Computed values

Q: What does r2SCAN give for YNiHfN₃ (C2/m, No. 12)?
A: The mass per unit volume is 8.86 g/cm^3, the E_hull (compound itself excluded from the hull) is 35 meV atom⁻¹, the cohesive energy of the solid is 6.28 eV per atom and the total density of states (TDOS) at EF is 0.08 per eV per atom.